DFT results

According to CHGNet 0.3.0 (machine-learned potential), silicon carbide (No. 194) (under uniaxial strain of +2% in the [112̄0] direction, other dimensions fixed) has an energy difference ΔE with respect to the unstrained lattice of 4.673 meV/atom and a uniaxial stress σ (positive in tension) of 9.690 GPa.
According to DFT-LDA, BaPbZr₂O₆ (No. 25) (-1.5% strain applied along the [001] axis) has an energy difference ΔE with respect to the unstrained lattice of 2.224 meV/atom and a uniaxial stress σ (positive in tension) of -3.375 GPa.